Simulation summary

Crystal; Symmetry; Functional; Shear modulus [GPa]; Young's modulus [GPa]; expt.
La6Ac2O10NF; #6; r²SCAN; 39; 105; -
Ti4MoN5; I4/m; r²SCAN; 174; 440; -
NaGaSnP2; #160; r2SCAN+rVV10; 27; 67; -
La2MgSnO6; P21/c; r²SCAN; 78; 198; -
TiNb3Co4Ge4; #215; r²SCAN; 95; 243; -
Ca2FeAlO5; Pmc21; r2SCAN+U; 82; 207; Ca2FeAlO5 (Ima2): Young's modulus = 125 GPa
ZrMo3O8; #156; r²SCAN; 107; 272; -
PaCo2Zn; Fm-3m; r²SCAN; 45; 123; -
NiCu4Ge; #11; r²SCAN; 56; 151; -
CsSc3Te4; R-3m; r²SCAN; 24; 61; -
NbMoNi3Si; #160; r²SCAN; 131; 332; -
AgCo2O4; #227; r²SCAN; 25; 71; -
AlVO4; R-3; r²SCAN; 39; 91; -
KSi3P3; #55; r2SCAN+rVV10; 24; 58; -
Y4As2Se3; #164; r2SCAN+D4; 21; 53; -
Li2W5S12; #3; r2SCAN+rVV10; 17; 44; -
Ta7MoN8; #174; r²SCAN; 176; 446; -
PdAg; #166; r²SCAN; 46; 125; -
KLaCu2Sb2S6; #31; r²SCAN; 16; 42; -
PdPtS4; #14; r2SCAN+rVV10; 26; 66; -
thallium indium diselenide; #15; r2SCAN+rVV10; 11; 28; -
CaPd5Zn2; #139; r²SCAN; 48; 128; -
LaCu3Ti4O12; #204; r²SCAN; 114; 293; -
La4Y2O9; #12; r²SCAN; 51; 136; -